Calculated properties

According to r²SCAN, Fe₂Rh₄SnPb [Cmmm] has a Pb–neighbour distance averaged over the 12 closest atoms of 2.810 Å.